Calculated properties

CuMnSb (copper manganese antimonide) (space group I-4m2, #119), +3% strain along the [110] axis, no transverse cell relaxation / GGA-PBEsol / magnetic moment 0.00 μB per atom